Task: estimate the HSE06 result for the Mg(Si)–B(C) complex in 4H-carborundum (most stable geometry for each charge state) (remark: the pair may not be bound; not checked against measurements).
Answer: (-2/-3) charge transition level above the VBM at -1.5% hydrostatic volume change 3.045 eV, (-2/-3) charge transition level above the VBM at +1.5% hydrostatic volume change 3.014 eV, (-2/-3) charge transition level above the VBM at -2% biaxial strain in the (001) plane 2.899 eV, (-2/-3) charge transition level above the VBM at +2% biaxial strain in the (001) plane 2.955 eV, defect level E(-2/-3) − E_v in the most stable orientation, uniaxially stressed along [100] to -1% strain 2.954 eV and defect level E(-2/-3) − E_v in the most stable orientation, uniaxially stressed along [100] to +1% strain 2.999 eV